Calculated properties

At the r2SCAN on HSE06 geometries level, Sr substituting for Hf complexed with an O vacancy defect (SrHf–VO) in monoclinic hafnia (charge +1, spin 1/2, on the O site with 3 Hf at a mean 2.08 Å, about C1 symmetry, nucleus: Hf with 7 O at 2.06 to 2.24 Å, 3.54 Å from the atom with the most spin) (remark: this charge is never the stable one; the isotropic part lacks core polarization) shows an isotropic ¹⁷⁷Hf hyperfine coupling a of -7.49 MHz and an axial ¹⁷⁷Hf hyperfine coupling b (A∥ = a + 2b) of -0.19 MHz.